DFT results

HSE06 hybrid DFT gives a Sn atom occupying a Se lattice site (Sn_Se) in ordered Mg0.5Zn0.5Se [P-4m2, #115] (ordered alloy) (remark: this charge state isn't settled) a distance from the Sn atom to its nearest neighbour, Zn (charge +1) of 2.58 Å, a displacement of the Sn atom from the lattice site (charge +1) of 0.58 Å, a distance from the Sn atom to its nearest neighbour, Zn (charge 0) of 2.55 Å and a displacement of the Sn atom from the lattice site (charge 0) of 0.33 Å.